Relaxed structures from a DFT study of an As vacancy near the interface of Al2O3 on cation-terminated In0.5Ga0.5As(001)

They can include metastable forms and reference structures, such as a clean host or a free molecule. Learned potentials proposed many of the starting structures, and made any amorphous part.

A periodic cell (Al116As95Ga56H4In56O196, charge -3), relaxed in HSE06:
523
Lattice="11.849 11.7451 0 -11.849 11.7451 0 0.4268 0.5867 31.418" pbc="T T T"
In -5.335 5.621 0.04
In -5.352 17.394 0.017
Ga -2.757 3.141 0.1
O -4.009 10.561 0.128
O 7.854 10.576 0.122
In 0.511 11.834 0.09
In -11.371 11.865 0.066
Ga -2.779 14.869 0.064
Ga 2.662 3.329 0.245
Ga 2.676 15.047 0.25
In -0.419 6.593 0.271
In -0.443 18.358 0.276
In -5.719 11.793 0.465
In 6.137 11.799 0.461
Ga -8.944 9.178 0.842
Ga 2.93 9.156 0.838
Ga -2.895 9.253 0.834
Ga 8.958 9.268 0.84
As 4.387 4.756 1.524
As 4.389 16.486 1.528
As -4.209 13.549 1.65
As -1.606 16.451 1.643
As -1.593 4.717 1.669
As 7.646 13.549 1.66
As 1.678 1.677 1.825
As -4.326 7.452 1.762
As 1.549 7.47 1.824
As 1.689 13.409 1.839
As -4.326 19.205 1.752
As 1.536 19.223 1.818
As -1.311 10.764 1.866
As 10.54 10.774 1.872
As -7.433 10.631 2.015
As 4.429 10.625 2.01
In 0.044 3.218 3.134
In -5.925 15.014 3.078
In 0.037 14.965 3.112
In 5.928 15.008 3.089
Ga 3.1 6.088 3.21
Ga -2.831 12.106 3.222
Ga 9.02 12.104 3.236
Ga 3.093 17.836 3.194
Ga -2.961 6.077 3.27
In -5.856 8.964 3.288
In 6.001 8.962 3.293
In 0.078 9.114 3.311
Ga -2.964 17.816 3.251
In 0.073 20.865 3.315
Ga -8.851 12.099 3.408
Ga 3.009 12.085 3.414
As 1.68 4.636 4.642
As -4.225 10.544 4.622
As 7.631 10.536 4.634
As 1.67 16.386 4.622
As -1.543 1.84 4.721
As -4.331 4.624 4.702
As -1.548 7.583 4.684
As 4.337 7.6 4.741
As 4.463 13.547 4.724
As -7.394 13.558 4.718
As -1.545 13.589 4.705
As -4.335 16.375 4.693
As -1.556 19.326 4.676
As 4.327 19.344 4.731
As -10.179 10.548 4.795
As 1.677 10.539 4.796
In 0.089 6.129 6.136
Ga -2.9 9.086 6.146
In -5.824 11.999 6.137
In 6.034 11.991 6.148
In 0.083 17.877 6.125
In 0.034 0.315 6.182
Ga -2.929 3.227 6.214
Ga 3.031 3.224 6.187
In -5.883 6.137 6.172
In 5.97 6.134 6.185
Ga -8.833 9.083 6.245
Ga 8.954 9.075 6.159
In 0.032 12.06 6.16
Ga -2.934 14.974 6.197
Ga 3.025 14.976 6.159
Ga 3.021 9.08 6.255
As 1.653 1.762 7.642
As -1.529 4.695 7.63
As -4.287 7.635 7.607
As 7.569 7.627 7.628
As -7.442 10.572 7.636
As -1.549 10.563 7.61
As 4.421 10.563 7.647
As 10.302 10.555 7.627
As -4.28 13.484 7.645
As 1.655 13.512 7.614
As -1.536 16.442 7.622
As 4.371 16.426 7.639
As 4.376 4.687 7.657
As 1.639 7.597 7.659
As 7.582 13.467 7.658
As 1.628 19.347 7.653
In 0.055 3.226 9.14
Ga 3.004 6.133 9.143
Ga -2.907 6.175 9.086
In -5.876 9.087 9.114
In 0.024 9.086 9.103
In 5.978 9.074 9.143
Ga -8.828 12.032 9.118
Ga -2.905 12.019 9.109
Ga 3.019 12.041 9.089
Ga 8.96 12.012 9.145
In -5.873 14.963 9.131
In 0.048 14.96 9.105
In 5.974 14.957 9.11
Ga -2.905 17.904 9.106
Ga 3.007 17.88 9.114
In 0.038 20.842 9.121
As -4.272 4.704 10.537
As 1.622 10.588 10.519
As 1.625 4.709 10.604
As -1.55 7.61 10.57
As 4.384 7.589 10.589
As 7.588 10.532 10.593
As -10.237 10.592 10.573
As -4.282 10.561 10.561
As -7.481 13.51 10.582
As -1.534 13.485 10.574
As 4.39 13.483 10.572
As 10.319 13.487 10.6
As 1.641 16.423 10.58
As -4.288 16.467 10.584
As -1.527 19.338 10.584
As 4.377 19.34 10.561
Ga -2.871 3.288 12.047
Ga -2.939 9.067 12.025
Ga 2.936 9.063 11.972
In -5.842 12.068 12.035
Ga 3.006 14.94 12.039
Ga -2.903 14.985 12.021
Ga 2.975 20.817 11.977
Ga 2.985 3.218 12.075
In 0.012 6.153 12.127
Ga 8.946 9.041 12.063
In 0.047 12.007 12.074
In 6.02 12.046 12.061
In 0.07 17.884 12.093
In 6 17.899 12.053
In 0.092 0.35 12.15
In 5.948 6.137 12.151
As 4.371 10.493 13.365
As -7.505 10.552 13.37
As -4.27 7.613 13.533
As 1.596 7.702 13.514
As -1.593 10.529 13.483
As 10.305 10.514 13.496
As 1.643 13.5 13.527
As -4.272 13.581 13.502
As 7.619 13.551 13.485
As -1.497 16.372 13.549
As 4.406 16.386 13.486
As 1.652 19.383 13.543
As 1.544 1.958 13.615
As -1.491 4.612 13.594
As 4.27 4.714 13.569
As -4.223 19.326 13.587
Ga -8.85 12.092 14.739
Ga 3.03 11.913 14.845
In 5.971 9.15 14.924
In -5.908 9.162 14.873
Ga -2.909 12.055 14.912
Ga 9.011 12.074 14.938
Ga 3.046 17.854 14.937
Ga -2.821 6.146 15.016
In -0.157 8.973 15.039
In 5.971 14.926 15.014
In -5.937 15.007 14.986
In -0.035 20.773 15.04
Ga 2.685 6.051 15.108
In 0.059 14.921 15.107
Ga -2.845 17.798 15.07
In 0.315 3.733 15.525
As -10.261 10.718 16.224
As 4.493 7.523 16.293
As 1.589 10.521 16.283
As -4.452 10.772 16.319
As 7.464 10.768 16.298
As 4.524 13.173 16.335
As -7.382 13.278 16.319
As 10.407 13.447 16.414
As 4.495 19.298 16.366
As -1.462 13.286 16.526
As -4.221 16.287 16.532
As 7.669 16.274 16.489
As 1.766 16.404 16.484
As -1.437 19.179 16.642
As -1.489 7.425 16.675
Ga -3.125 9.066 17.436
Ga 2.893 20.796 17.381
Ga 8.79 9.11 17.458
Ga 2.932 8.883 17.555
Ga 3.085 14.592 17.634
Ga -8.739 14.723 17.713
In 2.09 5.449 17.79
In -5.423 6.394 17.759
In 6.403 6.506 17.752
In 0.363 0.565 17.971
In 0.485 12.117 18.026
Ga 8.899 14.521 17.993
Ga -2.971 14.563 17.991
O 1.619 7.578 18.156
In -5.785 12.193 18.233
O 1.549 19.719 18.157
In 6.136 12.096 18.291
In 0.503 17.914 18.271
O -4.506 8.124 18.362
O 7.455 8.154 18.409
O 1.706 2.024 18.648
O 1.634 13.805 18.597
O -4.003 13.244 18.927
O 7.861 13.217 18.95
O 3.276 9.882 18.987
O -7.323 14.974 19.013
O 4.334 15.052 18.959
H -2.212 15.45 19.024
H -2.267 3.692 19.05
O -9 9.991 19.082
O -3.133 10.108 19.115
O 8.871 10.144 19.085
O 3.556 5.943 19.492
O 3.384 17.739 19.528
Al 0.882 8.136 19.618
O -7.442 12.398 19.63
O 4.414 12.434 19.619
Al 1.411 20.713 19.582
O 0.933 4.617 19.69
Al -4.648 9.25 19.722
O -6.134 10.17 19.698
O -0.526 9.158 19.787
Al 7.366 9.298 19.768
O 5.964 10.352 19.765
O 0.746 16.332 19.752
Al -7.069 16.495 19.807
Al 4.593 16.557 19.788
O -5.646 17.554 19.78
O 6.075 17.555 19.78
O -0.175 11.622 19.937
O 11.695 11.76 19.932
O -0.268 21.074 19.871
Al 1.253 2.936 20.071
Al -1.688 10.573 20.083
Al 10.271 10.623 20.114
Al -7.772 10.743 20.14
Al 4.2 10.746 20.123
Al 1.195 14.67 20.065
O -0.025 18.679 20.466
Al -7.388 13.94 20.598
Al 4.413 13.964 20.582
O -0.004 6.999 20.678
Al -3.784 13.19 20.741
O -0.296 2.511 20.824
O 2.254 8.236 20.811
Al 8.059 13.214 20.752
O -0.325 14.177 20.826
Al 3.207 6.798 20.95
O 6.316 13.944 20.926
O -5.504 13.909 20.951
Al 3.13 18.539 21.002
O 2.306 20.049 20.959
O 2.705 2.899 21.107
O -2.227 12.22 21.078
O 9.633 12.239 21.121
O 2.634 14.659 21.099
Al 0.555 5.46 21.155
O -4.631 8.184 21.192
O 7.295 8.19 21.197
Al 0.503 17.232 21.225
Al -5.628 6.688 21.337
Al 6.309 6.696 21.335
Al -0.779 20.068 21.335
Al -0.913 8.373 21.44
O -6.98 15.757 21.419
O 4.789 15.757 21.383
O -2.2 21.269 21.398
O -2.282 9.615 21.497
O -3.22 14.814 21.509
O 8.62 14.836 21.507
Al -0.365 12.494 21.554
Al 11.489 12.574 21.587
O -8.633 10.612 21.801
O 3.269 10.579 21.758
Al -1.495 3.273 21.917
O 2.231 5.635 21.932
O 4.648 6.934 21.939
O -4.435 11.896 21.933
Al -1.489 14.98 21.939
Al -5.053 15.407 21.935
Al 6.758 15.425 21.905
O 7.418 11.958 21.965
O 2.156 17.388 21.999
O 4.585 18.662 21.993
O -0.822 4.904 22.164
O -7.469 12.908 22.201
O 4.348 12.919 22.193
O -0.841 16.622 22.212
Al 2.182 9.221 22.307
O 6.982 17.177 22.341
Al 3.153 4.074 22.418
O 1.289 12.627 22.373
O -10.552 12.673 22.384
Al 3.116 15.809 22.436
O -4.831 17.172 22.363
O -1.999 7.396 22.499
Al -3.403 8.566 22.523
O 0.366 9.082 22.494
O -1.89 19.123 22.479
Al -3.281 20.293 22.496
O 0.382 20.776 22.542
Al 2.194 20.989 22.467
Al -5.785 12.814 22.614
Al 6.033 12.849 22.61
Al -2.803 11.434 22.77
Al 9.045 11.51 22.805
Al 2.914 12.045 22.814
Al -8.928 12.108 22.811
O -0.93 11.439 23.006
O 10.928 11.448 23.018
O -0.788 2.356 23.264
O -0.785 14.104 23.299
Al -1.504 6.001 23.424
O -5.248 14.421 23.383
O 6.578 14.455 23.368
O 2.904 8.084 23.522
Al -1.504 17.74 23.465
O 1.664 3.757 23.587
O 1.661 15.466 23.618
O 2.911 19.837 23.638
O 4.209 4.766 23.69
Al 3.858 6.567 23.749
O -3.299 9.953 23.707
O 8.623 9.965 23.659
O 4.194 16.502 23.697
Al 1.078 2.074 23.77
Al 0.037 10.251 23.801
Al 1.07 13.78 23.764
Al 3.827 18.298 23.793
O -4.187 19.438 23.841
Al 0.001 21.965 23.81
O -4.267 7.681 23.863
O -2.929 12.86 23.946
Al -4.474 5.961 24.01
O 1.862 10.341 24.007
O 8.907 12.912 23.971
Al -4.492 17.733 24.036
O 1.828 22.07 24.072
O -2.824 5.166 24.219
O -2.833 16.922 24.258
O -0.066 6.362 24.407
O -5.606 12.184 24.392
O 6.226 12.224 24.39
O -9.01 13.034 24.355
O 2.836 13.004 24.352
O -0.056 18.076 24.445
Al -4.424 13.478 24.587
Al 7.395 13.528 24.592
Al 1.23 5.12 24.689
O 5.311 6.828 24.708
Al 1.224 16.82 24.729
O 5.25 18.539 24.79
Al -1.49 13.426 24.908
Al 10.367 13.449 24.904
Al 2.447 8.959 24.992
Al -3.665 8.932 25.12
Al 8.229 8.954 25.087
Al 2.427 20.717 25.093
O 0.292 1.48 25.234
O 2.664 5.966 25.213
O -0.78 9.572 25.211
O 0.285 13.176 25.228
Al -6.763 16.43 25.228
Al 5.078 16.47 25.246
O -5.003 16.555 25.247
O 6.854 16.561 25.24
O -0.779 21.306 25.24
O 2.658 17.664 25.264
O -5.48 9.544 25.438
O 6.405 9.569 25.387
O -2.353 7.581 25.558
O -2.332 19.329 25.564
Al -3.265 4.153 25.715
Al -0.418 7.78 25.667
Al -3.274 15.884 25.723
Al -0.414 19.503 25.695
O -1.569 3.376 25.795
O -1.576 15.099 25.822
Al -6.44 8.153 25.92
Al 5.44 8.177 25.854
Al -5.725 11.235 25.88
Al 6.128 11.248 25.86
Al -8.117 13.235 25.874
Al 3.735 13.232 25.864
O -3.967 14.257 26.038
O -7.2 14.808 25.962
O 4.654 14.813 25.962
O 1.291 8.324 26.139
O 3.763 8.769 26.134
O 7.879 14.278 26.058
O 1.274 20.047 26.212
O 3.744 20.523 26.226
O 1.071 4.336 26.282
O -2.064 12.254 26.308
O 9.806 12.264 26.295
O 1.066 16.042 26.324
O 4.629 11.842 26.546
O -7.221 11.853 26.554
O -3.223 9.707 26.698
O 8.637 9.723 26.68
Al -1.527 10.511 26.677
Al 10.335 10.517 26.688
Al 0.78 1.068 26.836
Al 0.788 12.796 26.83
O 4.553 5.395 26.879
O 4.56 17.121 26.933
Al 2.649 5.138 26.979
O -0.671 6.598 27.037
Al 2.647 16.856 27.021
Al -0.376 3.686 27.08
Al -2.435 6.673 27.058
O -5.251 7.477 27.103
O 6.6 7.5 27.065
O 0.286 11.182 27.053
O 2.438 13.245 27.115
O -9.416 13.257 27.118
Al -0.39 15.404 27.109
O -0.682 18.31 27.056
Al -2.443 18.407 27.053
O 0.293 22.939 27.06
O -4.859 12.06 27.239
O 6.995 12.071 27.217
O -3.089 5.063 27.254
O -3.119 16.812 27.256
Al 8.505 13.044 27.368
Al -3.356 13.058 27.391
Al 2.64 8.126 27.522
Al 2.623 19.85 27.596
Al -6.984 15.449 27.72
Al 4.882 15.424 27.726
O -0.251 2.094 27.871
O 1.958 6.49 27.941
O -0.252 13.803 27.883
Al -4.183 8.848 28.039
Al 7.665 8.863 28.011
O 1.947 18.204 27.99
Al 5.613 6.369 28.101
Al 5.625 18.083 28.142
O 3.118 3.849 28.186
O -0.986 9.455 28.194
O 3.13 15.564 28.213
O -0.992 21.224 28.214
Al 5.447 12.138 28.346
Al 0.307 6.235 28.427
O 4.198 7.609 28.352
O 6.099 9.733 28.433
Al -6.406 12.171 28.357
O 4.191 19.324 28.405
O -2.953 7.473 28.476
O -5.74 9.699 28.478
O -6.918 13.889 28.477
O 4.941 13.861 28.473
O 8.832 14.437 28.526
O -3.148 14.452 28.525
O -5.595 16.409 28.468
O 6.3 16.366 28.471
Al 0.287 17.953 28.451
O -2.961 19.232 28.456
O 2.011 9.538 28.643
Al 0.414 10.4 28.589
Al 0.397 22.185 28.617
O -0.054 4.524 28.669
Al -8.747 13.738 28.749
Al -3.862 16.006 28.717
Al 8.04 15.982 28.718
O -0.071 16.241 28.699
O 1.991 21.294 28.68
O 9.257 12.088 28.845
Al 3.11 13.714 28.751
O -2.579 12.109 28.876
O -8.105 11.935 29.139
O 3.745 11.915 29.137
Al 10.595 13.179 29.222
Al -1.173 13.087 29.255
Al -6.634 8.565 29.438
Al 5.22 8.588 29.399
Al -1.834 20.238 29.446
Al -1.82 8.489 29.45
O -3.352 9.538 29.495
O 8.469 9.529 29.492
O 6.18 7.129 29.737
O -0.356 7.209 29.67
Al -8.79 10.501 29.746
Al 3.058 10.482 29.739
O -0.025 11.73 29.727
O -0.386 18.943 29.676
O -0.067 23.542 29.715
O -5.67 7.101 29.773
Al -3.77 11.181 29.779
Al 8.081 11.177 29.775
O -5.323 12.056 29.839
O 6.531 12.051 29.834
O 1.743 2.158 29.909
O 1.74 13.866 29.912
Al 0.656 3.557 30.011
Al 0.658 15.27 30.027
O -3.524 4.754 30.442
O -3.548 16.519 30.438
O -0.945 2.707 30.555
O -7.657 9.395 30.577
O 4.203 9.384 30.563
O -0.946 14.407 30.553
H -7.718 15.017 30.688
H 4.143 14.974 30.701
O 1.495 4.669 31.066
O 1.505 16.374 31.077
O -1.404 8.777 31.184
O -9.692 10.802 31.223
O 2.168 10.767 31.225
O -1.407 20.543 31.177
